First-principles data

| formula | space group | method | a [Å] | experiment |
|---|---|---|---|---|
| cubic ytterbium phosphide | Fm-3m | SCAN | 5.578 | a = 5.554 Å (NaCl type) |